KBe2VF8 (space group R-3) by r2SCAN+U => magnetisation 0.15 T
tetragonal Cu1 F4 Tl1 (space group I4/mcm) by DFT (r2SCAN) => magnetisation 0.087 T, spin polarisation at Fermi level -22 %
Li4Y3NpTe8 (space group R-3m) by r2SCAN+rVV10 => magnetisation 0.10 T
monoclinic Eu1 I4 Sr1 (space group P2/m) by r2SCAN+rVV10 => magnetisation 0.30 T
AgGa2Se4 (space group I-4) by r2SCAN+rVV10 => magnetisation 0.043 T, spin polarisation at Fermi level -11 %
tetragonal Cl4 Eu1 Sr1 (space group P4/mmm) by r2SCAN+rVV10 => magnetisation 0.49 T
monoclinic Fr3 Ni2 O4 (space group P21/m) by r2SCAN+U => magnetisation 0.062 T
cubic Au1 Cu4 Gd1 (space group F-43m) by DFT (r2SCAN) => magnetisation 0.95 T, spin polarisation at Fermi level -29 %
tetragonal Fe6 Ga1 Ge1 (space group P4/mmm) by DFT (r2SCAN) => magnetisation 1.78 T, spin polarisation at Fermi level 20 %
cubic Br6 Ce1 Cs2 Li1 (space group Fm-3m) by r2SCAN+U => magnetisation 0.033 T
monoclinic In4 Li1 Mn1 S8 (space group Cm) by DFT (r2SCAN) => magnetisation 0.15 T
monoclinic Bi2 Co1 Ni1 O6 (space group P21/c) by r2SCAN+U => magnetisation 0.13 T, spin polarisation at Fermi level 32 %